Computed values

crystal, symmetry, system, method, remark, result
low-density a-InGaZnO4 (ρ = 5.24 g/cm³), -, "O atom (bonded to 1 In, 2 Ga and 1 Zn; to 2 Ga and 1 Zn without the defect; 3.90 Å from the defect) at interstitial H (charge -1; as a hydroxyl; nearest metals In at 2.6 Å, Zn at 2.6 Å, Ga at 3.0 Å, Ga at 3.0 Å and Ga at 3.1 Å)", r²SCAN, "such values missed their lab check; a learned potential made the glass; metals trap two of the electrons, and in HSE06 such forms are almost never as stable as charge +1", quadrupole coupling C_Q of ¹⁷O 3.77 MHz; field-gradient asymmetry η 0.58
densified non-crystalline SiO2, -, "one N2 molecule, lowest-energy site in one cell, centered 2.83 Å from the nearest atom of the pristine glass, shortest contact N–O 2.70 Å", r²SCAN on r²SCAN+rVV10 geometries, not checked against measurements; the glass is a bond-switching model, "solution energy (from the free gas, negative if bound) 0.33 eV"
Al-Nb compound Al3Nb, I4/mmm, "Nb on Al's site paired with interstitial Al, energetically most favorable configuration among those sampled, TiAl3 prototype, Strukturbericht D0_22", PBEsol + dilute-defect thermodynamics with r²SCAN vibrations, not checked against measurements, log10 of the equilibrium concentration per lattice site at 400 °C (stoichiometric crystal) -42.0; log10 of the equilibrium concentration per lattice site at 400 °C (0.2 at.% excess Al) -51.9; log10 of the equilibrium concentration per lattice site at 400 °C (0.2 at.% excess Nb) -34.6
a-In–Ga–Zn–O with cation ratio In:Ga:Zn = 1:1:4, -, "O atom (bonded to 1 In, 2 Ga and 1 Zn; to 1 In, 1 Ga and 1 Zn without the defect; 3.21 Å from the defect) at an O vacancy holding one H (charge -1; as H on metal; the missing O was bonded to 1 In and 3 Zn; nearest metals Ga at 1.5 Å, In at 1.8 Å, Zn at 2.5 Å, Zn at 2.6 Å and Zn at 3.3 Å)", HSE06 on r²SCAN geometries, "such values missed their lab check; a learned potential made the glass; metals trap two of the electrons, and in HSE06 such forms are almost never as stable as charge +1", quadrupole coupling C_Q of ¹⁷O 3.28 MHz
corundum (Al2O3), -, "Nb-on-Al substitution, minimum-energy configuration at every charge state", DD-r²SCAN, not checked against measurements, "relaxation volume (charge +1, Fermi level at the valence band top) 9.3 Å³; relaxation volume (charge +1, Fermi level at the conduction band bottom) 17.3 Å³"
beta-Si3N4, P6_3/m, "Ge-on-N substitution, charge 0, spin 1/2, on the N site with 3 Si at a mean 1.73 Å, about C3h symmetry, nucleus: N with 3 Si at 1.76 Å, 2.84 Å from the atom with the most spin, mean of 2 alike", DD-PBE0 on HSE06 geometries, this charge is never the stable one, isotropic ¹⁴N hyperfine coupling a 22.3 MHz; axial ¹⁴N hyperfine coupling b (A∥ = a + 2b) 4.63 MHz; quadrupole coupling eQVzz/h of ¹⁴N -2.30 MHz; net spin on the atom (in its Voronoi cell) 0.099 electrons
gas-phase reaction Hf(CH3)2Cp2 + SiH(OSiH3)3 → HfH(CH3)2Cp + Si(OSiH3)3(cyclo[CHCHCHCHCH]), -, second reactant: a molecular model of a hydride; surface modeled: silica, ωB97M-V//ωB97X-D3(BJ), "not checked against measurements; the saddle lies below the separated products; another of the model's groups binds in the highest saddle, which may lie too low", "activation enthalpy at 298 K (from separated reactants, singlet path) 157.6 kJ/mol"
bromellite (BeO), -, vanadium-on-Be substitution, r²SCAN, -, "distance from the V atom to its nearest neighbour, O (charge +3) 1.72 Å; displacement of the V atom from the lattice site (charge +3) 0.12 Å; distance from the V atom to its nearest neighbour, O (charge 0) 1.93 Å; displacement of the V atom from the lattice site (charge 0) 0.25 Å; distance from the V atom to its nearest neighbour, O (charge -1) 1.99 Å; displacement of the V atom from the lattice site (charge -1) 0.17 Å"